{"formula": "Pd3Cu21Ag2Au10 (2 1 0) surface", "sg": "#47", "xc": "r2SCAN meta-GGA", "surface energy [J/m²]": 1.5}
{"formula": "Sc3HfN", "sg": "P3m1", "case": "(01-13) surface", "xc": "r2SCAN meta-GGA", "surface energy [J/m²]": 1.5}
{"formula": "In2GeTeSe (0001) surface", "sg": "#156", "xc": "r²SCAN+rVV10", "surface energy [J/m²]": 0.1}
{"formula": "LiBa24Sb6I29 (0 0 1) surface", "sg": "#1", "xc": "r2SCAN meta-GGA", "surface energy [J/m²]": 0.1}
{"formula": "Sb(N3)3 (10-17) surface", "sg": "#148", "xc": "r²SCAN+rVV10", "surface energy [J/m²]": 0.2}
{"formula": "Rh3Al", "sg": "I4/mmm", "case": "(110) surface", "xc": "r2SCAN meta-GGA", "surface energy [J/m²]": 2.3}
{"formula": "Rb4La4Ta6ReSbO28", "sg": "Cm", "case": "(111) surface", "xc": "r2SCAN meta-GGA", "remark": "may be polar", "surface energy [J/m²]": 0.8}
{"formula": "MgZn2As2 (0001) surface", "sg": "#164", "xc": "r2SCAN meta-GGA", "surface energy [J/m²]": 0.5}
{"formula": "CuBeGaSe3", "sg": "Cc", "case": "(010) surface", "xc": "r²SCAN+rVV10", "surface energy [J/m²]": 0.6}
{"formula": "LaCu4Ag", "sg": "F-43m", "case": "(211) surface", "xc": "r2SCAN meta-GGA", "surface energy [J/m²]": 1.3}
{"formula": "L12 Pd3Sn (1 1 0) surface", "xc": "r2SCAN meta-GGA", "surface energy [J/m²]": 1.5}
{"formula": "Cu2O (4 0 1) surface", "sg": "#12", "xc": "r²SCAN+U+rVV10", "remark": "may be polar", "surface energy [J/m²]": 1.2}
{"formula": "elpasolite Cs2KAlF6 (1 1 1) surface", "xc": "r2SCAN meta-GGA", "surface energy [J/m²]": 0.4}
{"formula": "delafossite CuTaN2", "sg": "R-3m", "case": "(01-12) surface", "xc": "r2SCAN meta-GGA", "surface energy [J/m²]": 0.9}
{"formula": "Li2UMo2O10 (1 0 1) surface", "sg": "#2", "xc": "r2SCAN meta-GGA", "surface energy [J/m²]": 0.3}
{"formula": "RbCdCl3", "sg": "Pnma", "case": "(100) surface, another cut", "xc": "r²SCAN+rVV10", "remark": "perhaps lowered by a distortion", "surface energy [J/m²]": 0.5}
{"formula": "Zr4CAs (0 4 1) surface", "sg": "#36", "xc": "r2SCAN meta-GGA", "surface energy [J/m²]": 1.7}
{"formula": "Co2TaAl (2 1 1) surface", "sg": "#123", "xc": "r2SCAN meta-GGA", "surface energy [J/m²]": 2.7}
{"formula": "SrPd2Bi2 (1 1 2) surface", "sg": "#129", "xc": "r2SCAN meta-GGA", "surface energy [J/m²]": 0.6}
{"formula": "La6IrGa2 (21-30) surface", "sg": "#189", "xc": "DFT (PBEsol)", "surface energy [J/m²]": 0.9}
{"formula": "LaZr2N4 (1 1 0) surface", "sg": "#62", "xc": "r2SCAN meta-GGA", "surface energy [J/m²]": 0.7}
{"formula": "Li2PdSn (1 1 0) surface", "sg": "#216", "xc": "r2SCAN meta-GGA", "surface energy [J/m²]": 0.9}
{"formula": "TiW2O6 (1 1 -1) surface", "sg": "#14", "xc": "r2SCAN meta-GGA", "surface energy [J/m²]": 1.3}
{"formula": "Ni2MnIn", "sg": "Fm-3m", "case": "(331) surface", "xc": "r2SCAN meta-GGA", "surface energy [J/m²]": 1.6}
{"formula": "YPt2Cu7Au3 (1 0 0) surface", "sg": "#44", "xc": "r2SCAN meta-GGA", "surface energy [J/m²]": 1.4}
{"formula": "Hf7N", "sg": "P63/mmc", "case": "(10-12) surface", "xc": "DFT (PBEsol)", "surface energy [J/m²]": 2.1}
{"formula": "TiWFe4BeSi (1 1 1) surface", "sg": "#109", "case": "nonmagnetic calculation", "xc": "r2SCAN meta-GGA", "remark": "may be polar", "surface energy [J/m²]": 3.6}
{"formula": "InAlCl4 (0 0 1) surface", "sg": "#14", "xc": "r2SCAN meta-GGA", "surface energy [J/m²]": 0.1}
{"formula": "Na2Zn3O4", "sg": "C2/c", "case": "(100) surface", "xc": "r2SCAN meta-GGA", "surface energy [J/m²]": 0.9}
{"formula": "Ti2Ga2N (0001) surface", "sg": "#164", "xc": "r²SCAN+rVV10", "surface energy [J/m²]": 1.2}
{"formula": "Sr3Cu2Ge3", "sg": "Cmcm", "case": "(001) surface", "xc": "r2SCAN meta-GGA", "surface energy [J/m²]": 0.8}
{"formula": "La3GaC (0 1 1) surface", "sg": "#62", "xc": "r2SCAN meta-GGA", "surface energy [J/m²]": 0.8}